{"formula": "Ba5Al5Si", "sg": "P-6m2", "case": "(0001) surface, ending in BaSi over Ba", "xc": "DFT-r2SCAN", "work function [eV]": 2.7}
{"formula": "γ′-tetrairon nitride (110)", "case": "outermost layer 2 Fe, subsurface Fe₂N", "xc": "DFT-r2SCAN", "work function [eV]": 4.0}
{"formula": "TiW₃ (001)", "sg": "#71", "case": "outermost layer TiW, subsurface W", "xc": "DFT-r2SCAN", "work function [eV]": 4.7}
{"formula": "Au₂ZrAl (100)", "sg": "#225", "case": "outermost layer a half layer of Au, subsurface ZrAl", "xc": "DFT-r2SCAN", "work function [eV]": 4.7}
{"formula": "B19 TiPt (001)", "case": "outermost layer Ti, subsurface Pt", "xc": "DFT-r2SCAN", "work function [eV]": 3.9}
{"formula": "Mg2Ni3Si", "sg": "R-3m", "case": "(0001) surface, ending in half a plane of Si over Mg", "xc": "DFT-r2SCAN", "work function [eV]": 3.7}
{"formula": "CrMnAs (101)", "sg": "#129", "case": "outermost layer Mn, subsurface Cr", "xc": "DFT-r2SCAN", "work function [eV]": 4.5}
{"formula": "URhIn (11-21)", "sg": "#189", "case": "outermost layer a half layer of RhIn, subsurface U", "xc": "DFT-r2SCAN", "work function [eV]": 3.7}
{"formula": "niobium gallium carbide (10-11)", "sg": "#160", "case": "outermost layer Nb, subsurface Ga", "xc": "DFT-r2SCAN", "work function [eV]": 3.7}
{"formula": "thiospinel CuV₂S₄ (311)", "case": "outermost layer V, subsurface 3 S", "xc": "DFT-r2SCAN", "work function [eV]": 5.2}
{"formula": "RuSi2", "sg": "Cmce", "case": "(001) surface, ending in 2 Si over 2 Ru", "xc": "DFT-r2SCAN", "work function [eV]": 4.9}
{"formula": "HfNiCuSi₂ (001)", "sg": "#119", "case": "outermost layer Si, subsurface Hf", "xc": "DFT-r2SCAN", "work function [eV]": 4.9}
{"formula": "CrWN2", "sg": "Amm2", "case": "(011) surface, ending in 2 N over W", "xc": "DFT-r2SCAN", "work function [eV]": 5.2}
{"formula": "Hf3Zr3In2", "sg": "Pmmm", "case": "(001) surface, ending in ZrIn over HfZr", "xc": "DFT-r2SCAN", "work function [eV]": 3.7}
{"formula": "BaTl₂ (10-10)", "sg": "#194", "case": "outermost layer Ba, subsurface Tl", "xc": "DFT-r2SCAN", "work function [eV]": 2.1}
{"formula": "ZrIr2", "sg": "Fd-3m", "case": "(110) surface, ending in half a plane of Ir over ZrIr", "xc": "DFT-r2SCAN", "work function [eV]": 4.5}
{"formula": "YPtP (10-11)", "sg": "#187", "case": "outermost layer P, subsurface Y", "xc": "DFT-r2SCAN", "work function [eV]": 3.9}
{"formula": "Co₇Al₁₂ (010)", "sg": "#2", "case": "outermost layer Al, subsurface CoAl", "xc": "DFT-r2SCAN", "work function [eV]": 4.5}
{"formula": "Gd₂CBr (10-11)", "sg": "#194", "case": "outermost layer Gd, subsurface C", "xc": "DFT-r2SCAN", "work function [eV]": 3.0}
{"formula": "AuCrTe₄ (10-1)", "sg": "#10", "case": "outermost layer a half layer of Au, subsurface Te", "xc": "r²SCAN+rVV10", "work function [eV]": 5.2}
{"formula": "Ta₅B₂P (001)", "sg": "#140", "case": "outermost layer a half layer of P, subsurface 2 Ta", "xc": "DFT-r2SCAN", "work function [eV]": 4.3}
{"formula": "HfRh3B", "sg": "Pm-3m", "case": "(111) surface, ending in B over HfRh3", "xc": "DFT-r2SCAN", "work function [eV]": 4.8}
{"formula": "Mn₂RuSi (111)", "sg": "#216", "case": "outermost layer Mn, subsurface Si", "xc": "DFT-r2SCAN", "work function [eV]": 3.1}
{"formula": "Mg₃Au (10-11)", "sg": "#165", "case": "outermost layer Mg, subsurface Au", "xc": "DFT-r2SCAN", "work function [eV]": 3.6}
{"formula": "V₃SiC (001)", "sg": "#62", "case": "outermost layer Si, subsurface V", "xc": "DFT-r2SCAN", "work function [eV]": 4.5}
{"formula": "NbNiTe₅ (041)", "sg": "#63", "case": "outermost layer a half layer of Te, subsurface Te, NiTe (out of NiTe₂), Nb, Te, Te, a half layer of Te and Ni", "xc": "r²SCAN+rVV10", "work function [eV]": 5.0}
{"formula": "Sr₂GaSi₃ (111)", "sg": "#25", "case": "outermost layer GaSi, subsurface 2 Sr", "xc": "DFT-r2SCAN", "work function [eV]": 3.5}
{"formula": "Nb₄CuSi (100)", "sg": "#124", "case": "outermost layer Nb, subsurface Nb and Si", "xc": "DFT-r2SCAN", "work function [eV]": 3.8}
{"formula": "Sr₂Rh₃IrSb₄ (001)", "sg": "#115", "case": "outermost layer Sb, subsurface RhIr", "xc": "DFT-r2SCAN", "work function [eV]": 4.4}
{"formula": "NdAg₂Ge₂ (001)", "sg": "#139", "case": "outermost layer a half layer of Ag, subsurface Ge", "xc": "DFT-r2SCAN", "work function [eV]": 3.8}
{"formula": "La6Bi2Sb3Se", "sg": "C2/m", "case": "(11-2) surface, ending in La6Bi2Sb3Se over La6Bi2Sb3Se", "xc": "r²SCAN+rVV10", "work function [eV]": 3.4}
{"formula": "Cu₇Al (110)", "sg": "#225", "case": "outermost layer 4 Cu, subsurface Cu₃Al", "xc": "DFT-r2SCAN", "work function [eV]": 4.4}